Calculated properties

## amorphous InGaZnO4, Zn atom (bonded to 4 O; 3.79 Å from the defect) at an O vacancy holding one H (charge +1; as H on metal; the missing O was bonded to 2 Ga and 1 Zn; nearest metals Ga at 1.8 Å, Zn at 1.8 Å, Ga at 2.9 Å, Zn at 3.8 Å and Ga at 3.9 Å)
HSE06 on r²SCAN geometries results
remark: such values missed their lab check; a learned potential made the glass
⁶⁷Zn NMR quadrupolar coupling parameter C_Q: -31.4 MHz